PBEsol run on CoIr3Sn4 (space group R3) finished: a = 7.246 Å, lattice constant c = 8.840 Å, density = 13.76 g/cm^3, average nearest-neighbor distance = 2.676 Å
r2SCAN run on W2GeSi3 (space group Cm), +1% uniaxial strain parallel to [001] finished: a = 8.535 Å, unit-cell parameter b = 3.233 Å, lattice constant c = 6.552 Å, density = 10.43 g/cm^3, average nearest-neighbor distance = 2.598 Å, min. Si–1NN distance = 2.579 Å
PBEsol run on PtPdSi2 (space group P21/m), -1% uniaxial strain along [100] finished: a = 5.515 Å, unit-cell parameter b = 3.547 Å, lattice constant c = 5.992 Å, density = 10.13 g/cm^3, average nearest-neighbor distance = 2.421 Å, min. Pt–1NN distance = 2.425 Å
PBEsol run on LiMn2O4 (space group Imma) (remark: not the ground state) finished: a = 5.640 Å, unit-cell parameter b = 5.659 Å, lattice constant c = 8.359 Å, density = 4.501 g/cm^3, average nearest-neighbor distance = 1.876 Å [expt.: LiMn2O4 (spinel, Fd-3m): density 4.2 g/cm³ (theoretical density)]